Q: What does r2SCAN meta-GGA give for Cu2Ru2O5 [P1, no. 1]?
A: The volume is 11.1 Å³/atom.

Q: What does r2SCAN meta-GGA give for Ni2Bi3 [R-3c, no. 167]?
A: The volume is 22.2 Å³/atom.

Q: What does r2SCAN meta-GGA give for W6B [C2/m, no. 12]?
A: The volume is 14.4 Å³/atom.

Task: estimate the r2SCAN+rVV10 result for ordered Sn0.5Si0.5O2 [I-42m, no. 121].
Answer: volume 11.4 Å³/atom

Task: estimate the r2SCAN+U result for Cu6FeSbO8 [C2/m, no. 12].
Answer: volume 12.1 Å³/atom

Task: estimate the r2SCAN meta-GGA result for Ba5CAs2 [P1].
Answer: volume 39.9 Å³/atom

Task: estimate the r2SCAN+rVV10 result for MoTcBr7 [C2/m].
Answer: volume 27.3 Å³/atom

Q: What does r2SCAN+rVV10 give for ZrZnBi2 [Cmc21]?
A: The volume is 23.9 Å³/atom.

Task: estimate the r2SCAN meta-GGA result for TiFeAl [Cmcm].
Answer: volume 14.3 Å³/atom

Q: What does r2SCAN+rVV10 give for CdBr2Cl3 [P-1, no. 2]?
A: The volume is 28.4 Å³/atom.

Q: What does r2SCAN+rVV10 give for Mg2HfSe4 [Cmmm, no. 65]?
A: The volume is 23.0 Å³/atom.

Task: estimate the r2SCAN+U result for Ca2TiF6 [I4/mmm, no. 139].
Answer: volume 12.7 Å³/atom